{"compound": "(10-10) LaCl3", "system": "reaction La(en)* + 3 Cl* → La vacancy + LaCl3(en)(g) (en = ethylenediamine) at a top La atom (originally bonded to 8 Cl), 1.96 nm² supercell", "method": "ωB97M-V//r2SCAN+rVV10", "remark": "not checked against measurements", "desorption energy of the etch product [eV]": 5.18}
{"compound": "β-ZrF4(100) with one added ZrF4 unit", "system": "reaction Zr(CF3COO)4* → Zr(CF3COO)4(g) at the added Zr atom (originally bonded to 6 F), 1.54 nm² cell", "method": "rev-vdW-DF2//r2SCAN+rVV10", "remark": "not checked against measurements; a state may be metastable", "desorption energy of the etch product [eV]": 2.76}
{"compound": "bare CoO(100) surface", "system": "reaction CoCl2(NH3)* + 2 H* (on O) → Co vacancy holding 2 H + CoCl2(NH3)(g) at a top Co atom (originally bonded to 5 O), 1.42 nm² supercell", "method": "RPBE//r2SCAN+rVV10", "remark": "not checked against measurements; a structure isn't fully relaxed", "desorption energy of the etch product [eV]": 1.01}
{"compound": "fluorinated rutile SnO2(110) slab with 9.3 surface F per nm²", "system": "reaction Sn(acnac)2* + 2 F* → Sn vacancy + SnF2(acnac)2(g) (acnac = 4-iminopent-2-en-2-olate) at a top Sn atom (originally bonded to 5 O and 1 F), 1.29 nm² supercell", "method": "rev-vdW-DF2//r2SCAN+rVV10", "remark": "not checked against measurements; a state may be metastable; crowded by its periodic images; sensitive to the slab's thickness", "desorption energy of the etch product [eV]": 3.29}
{"compound": "(110) MgF2", "system": "reaction Mg(OCH3)2* → Mg vacancy + Mg(OCH3)2(g) at a top Mg atom (originally bonded to 5 F), 1.58 nm² supercell", "method": "ωB97M-V//r2SCAN+rVV10", "remark": "not checked against measurements; a state may be metastable", "desorption energy of the etch product [eV]": 6.03}
{"compound": "clean Sc2O3(111), bixbyite (D5_3) structure", "system": "reaction Sc(Me2amd)3* + 3 H* (on O) → Sc vacancy holding 3 H + Sc(Me2amd)3(g) (Me2amd = N,N'-dimethylacetamidinate) at a top Sc atom (originally bonded to 5 O), 1.67 nm² supercell", "method": "r2SCAN+rVV10", "remark": "not checked against measurements; a state may be metastable", "desorption energy of the etch product [eV]": 3.28}
{"compound": "chlorinated (-111) facet of m-HfO2 carrying 9.2 Cl per square nanometre", "system": "reaction Hf(tfac)3* + Cl* → Hf vacancy + HfCl(tfac)3(g) (tfac = trifluoroacetylacetonate) at a top Hf atom (originally bonded to 4 O and 3 Cl), 1.31 nm² supercell", "method": "RPBE//r2SCAN+rVV10", "remark": "not checked against measurements; crowded by its periodic images; includes the strain of a crowded layer; may include a rearrangement of the surface", "desorption energy of the etch product [eV]": -2.86}
{"compound": "non-crystalline HfOF2", "system": "reaction Hf(C2H5)4* → Hf vacancy + Hf(C2H5)4(g) at a top Hf atom (originally bonded to 6 F), 1.39 nm² supercell", "method": "RPBE//r2SCAN+rVV10", "remark": "not checked against measurements; one site of one small amorphous model", "desorption energy of the etch product [eV]": -1.55}
{"compound": "fluorinated m-ZrO2(-111) with 18.0 F/nm²", "system": "reaction Zr(SCH3)2* + 2 F* → Zr vacancy + ZrF2(SCH3)2(g) at a top Zr atom (originally bonded to 6 F; already out on the surface, 6.4 Å from its lattice site), for a reconstructed variant of the surface, lateral cell area 1.33 nm²", "method": "RPBE//r2SCAN+rVV10", "remark": "not checked against measurements; a state may be metastable; includes a rearrangement of the surface; the surface has many rebuilt forms, and lower ones may exist; the surface is metastable, as it has a lower form", "desorption energy of the etch product [eV]": 0.58}
{"compound": "ZnF2(110)", "system": "reaction Zn(DME)* + 2 F* → Zn vacancy + ZnF2(DME)(g) (DME = 1,2-dimethoxyethane) at a top Zn atom (originally bonded to 5 F), 1.65 nm² cell", "method": "RPBE//r2SCAN+rVV10", "remark": "not checked against measurements", "desorption energy of the etch product [eV]": 1.61}
{"compound": "LaF3(0001)", "system": "reaction La(OiPr)3* → La vacancy + La(OiPr)3(g) at a top La atom (originally bonded to 9 F), 1.33 nm² cell", "method": "r2SCAN+rVV10", "remark": "not checked against measurements", "desorption energy of the etch product [eV]": 7.03}
{"compound": "β-ZrF4(100) with one added ZrF4 unit", "system": "reaction ZrI3* + F* → ZrFI3(g) at the added Zr atom (originally bonded to 6 F), 1.54 nm² cell", "method": "rev-vdW-DF2//r2SCAN+rVV10", "remark": "not checked against measurements", "desorption energy of the etch product [eV]": 1.18}
{"compound": "α-AlF3(01-12), six-coordinated site", "system": "reaction Al(CH3COO)3* → Al vacancy + Al(CH3COO)3(g) at a top Al atom (originally bonded to 6 F), 1.92 nm² supercell", "method": "ωB97M-V//r2SCAN+rVV10", "remark": "not checked against measurements; a state may be metastable", "desorption energy of the etch product [eV]": 6.74}
{"compound": "(111) SrF2", "system": "reaction Sr(dmae)2* → Sr vacancy + Sr(dmae)2(g) (dmae = 2-dimethylaminoethoxide) at a top Sr atom (originally bonded to 7 F), 1.29 nm² supercell", "method": "r2SCAN+rVV10", "remark": "not checked against measurements; crowded by its periodic images", "desorption energy of the etch product [eV]": 6.70}
{"compound": "InF3(01-12)", "system": "reaction In(en)* + 3 F* → In vacancy + InF3(en)(g) (en = ethylenediamine) at a top In atom (originally bonded to 6 F), 1.17 nm² cell", "method": "HSE06-D3(BJ)//r2SCAN+rVV10", "remark": "not checked against measurements", "desorption energy of the etch product [eV]": 5.18}
{"compound": "(001) SnF4", "system": "reaction SnH4* → Sn vacancy + SnH4(g) at a top Sn atom (originally bonded to 6 F), 1.65 nm² supercell", "method": "HSE06-D3(BJ)//r2SCAN+rVV10", "remark": "not checked against measurements; a state may be metastable", "desorption energy of the etch product [eV]": 2.67}